First-principles data

[r2SCAN meta-GGA] bixbyite In2O3, point defect As_O, q = +1: QTAIM charge of a single In atom 4.2 Å away from the defect centre = 1.92 e